First-principles data

Calculations on a surface Mo atom (bonded to 10 Mo, and to O and Mo of the adsorbate; level with the adsorbate-free surface's top heavy atom) beside intact adsorbed MoO2Cl2 on bare Mo(110) (coverage 0.89 per nm²) with PBEsol ΔSCF on r2SCAN+rVV10 geometries (remark: its lab check passed, but had no case like this; partly dissociated, with a bond stretched by over 18%; at best metastable, as a reacted form is lower) yield a core-level Mo 3d5/2 binding energy (from the Fermi level, calibrated to one measured line) of 227.77 eV and a core-level Mo 3d5/2 binding-energy shift (relative to the substrate's own line) of -0.13 eV.